Simulation summary

Within r²SCAN+rVV10, the (001) Al₂CuTe₄Tl surface [I-4m2] is found to have an ionisation potential from a semi-local functional of 3.54 eV and an electron affinity (semilocal DFT) of 2.76 eV. the (110) BaIrP surface [P2₁3] was studied in DFT (PBE), where its E_surf equals 0.81 J/m2.